{"formula": "Ca4Zn4S5Se3", "sg": "P3m1", "xc": "SCAN+rVV10", "hole mass (harmonic mean over directions) [m_e]": 0.568}